According to DFT-r2SCAN, Fe$_3$Pd (#223) has a density of 8.71 g/cm³, an energy above competing phases of 64 meV/atom, a cohesive energy of 4.53 eV/atom and a states at Fermi level of 0.60 per eV per atom.
In the lab, Mo3P (I-42m) shows a density of 9.07 g/cm³ (tetragonal). According to r2SCAN+rVV10, Mo3P (I-42m) has a density of 9.21 g/cm³, an energy above competing phases of -8 meV/atom, a cohesive energy of 5.76 eV/atom and a states at Fermi level of 0.70 per eV per atom.
According to DFT-PBEsol, KPt4CdB2 (I-42m) has a density of 10.07 g/cm³, an energy above competing phases of 101 meV/atom and a states at Fermi level of 0.44 per eV per atom.
According to DFT-r2SCAN, B2 FeRh (#221) has a density of 9.84 g/cm³, an energy above competing phases of -33 meV/atom, a cohesive energy of 5.29 eV/atom and a states at Fermi level of 0.86 per eV per atom.
According to DFT-r2SCAN, Cs$_3$SbO$_4$ (#59) has a density of 4.75 g/cm³, an energy above competing phases of 7 meV/atom and a cohesive energy of 3.70 eV/atom.
At the r2SCAN+rVV10 level, Sr$_2$Si$_5$N$_8$ (#62) shows a density of 3.93 g/cm³, an energy above competing phases of -52 meV/atom and a cohesive energy of 5.88 eV/atom.
At the DFT-r2SCAN level, Sc$_2$Ti$_2$C$_3$ (#166) shows a density of 4.00 g/cm³, a cohesive energy of 6.53 eV/atom and a states at Fermi level of 0.379 per eV per atom.
At the DFT-r2SCAN level, LuIn$_3$O$_6$ (#147) shows a density of 7.88 g/cm³, an energy above competing phases of 31 meV/atom and a cohesive energy of 5.18 eV/atom.
At the DFT-r2SCAN level, Ta$_4$Mo$_3$S$_{14}$ (#146) shows a density of 5.86 g/cm³, an energy above competing phases of 11 meV/atom, a cohesive energy of 5.38 eV/atom and a states at Fermi level of 0.28 per eV per atom.
According to r2SCAN+rVV10, CdSiN$_2$ (#33) has a density of 5.94 g/cm³, an energy above competing phases of -3 meV/atom and a cohesive energy of 4.73 eV/atom.
According to DFT-r2SCAN, CaZnWO5 (P21/c) has a density of 4.99 g/cm³ and a cohesive energy of 5.61 eV/atom.
At the r2SCAN+rVV10 level, NaInS$_2$ (#166) shows a density of 4.06 g/cm³, an energy above competing phases of -81 meV/atom and a cohesive energy of 3.60 eV/atom.